First-principles data

SCAN predicts that TaVCu6Zn4 (space group I4/mmm) has a density of states N(E) averaged over approximately E_F ± 0.4 eV of 0.459 states/eV per atom.
r2SCAN predicts that Ti3MoCuNi (space group I4/mmm) (+2% biaxial (110) strain at constant perpendicular cell length) has a density of states N(E) averaged over approximately E_F ± 0.4 eV of 1.075 states/eV per atom, a strain energy of 11.53 meV/atom and a direction-averaged in-plane stress σ_ip (positive for tension) of 6.058 GPa.
optB88-vdW predicts that W2IrCu (space group Fmmm) has a density of states N(E) averaged over approximately E_F ± 0.4 eV of 0.930 states/eV per atom.
AM05 gives Mg2CdSc6Zn3 (space group Cmmm) a density of states N(E) averaged over approximately E_F ± 0.4 eV of 0.935 states/eV per atom.
r2SCAN+rVV10 predicts that V3PtS3Se5 (space group P3m1) (in the Sn3PtS3Se5 lattice) has a density of states N(E) averaged over approximately E_F ± 0.4 eV of 0.655 states/eV per atom, a DOS spin polarization near E_F of 76.88 % and a maximum site-projected spin moment of 1.603 Bohr magnetons.
r2SCAN+SOC gives Sr2PN (space group Cm) a density of states N(E) averaged over approximately E_F ± 0.4 eV of 0.496 states/eV per atom.
GAM predicts that MoPt3 (space group P63/mmc) has a density of states N(E) averaged over approximately E_F ± 0.4 eV of 0.947 states/eV per atom.
PBEsol gives Ba3Sc2ZrO9 (space group P-3m1) a density of states N(E) averaged over approximately E_F ± 0.4 eV of 0.803 states/eV per atom.
LDA (VWN) predicts that A15 Nb3Pt (space group Pm-3n) has a density of states N(E) averaged over approximately E_F ± 0.4 eV of 1.110 states/eV per atom.
PBEsol predicts that CdPbSe2 (space group P4/mmm) has a density of states N(E) averaged over approximately E_F ± 0.4 eV of 0.190 states/eV per atom, a maximum zone-centre phonon frequency ω_max of the modelled cell of 130.7 cm-1 and a mixing enthalpy with respect to Fm-3m PbSe and Fm-3m CdSe of 50.40 meV/atom.
HSE12 gives Pt2PdAu3 (space group P-3m1) a density of states N(E) averaged over approximately E_F ± 0.4 eV of 0.367 states/eV per atom.
PBEsol predicts that MnV2S4 (space group P-1) (on the lattice of MnCr2S4) has a density of states N(E) averaged over approximately E_F ± 0.4 eV of 0.656 states/eV per atom and a maximum site-projected spin moment of 3.465 Bohr magnetons.